First-principles data

InGaZnO$_4$ (amorphous), In atom (bonded to 6 O; 3.46 Å from the defect) at interstitial H (charge -1; as H on metal; nearest metals Zn at 1.6 Å, In at 2.1 Å, Zn at 2.8 Å, In at 3.0 Å and Ga at 3.3 Å)
functional: r²SCAN
remark: not checked against measurements; a learned potential made the glass; usually not the lowest form at this charge; without the cell's charged background, about 0.2 eV higher per unit of positive charge; with the core hole its sign may differ
initial-state In 1s binding-energy shift (relative to its element's mean in the defect-free film): 0.08 eV
initial-state In 1s binding-energy shift (relative to the same atom without the defect): -0.02 eV